Crystal & Functional & Remark & Highest zone-center phonon [cm⁻¹] \\
\hline
rhombohedral NaN3 & PBEsol & without LO-TO splitting & 2251 \\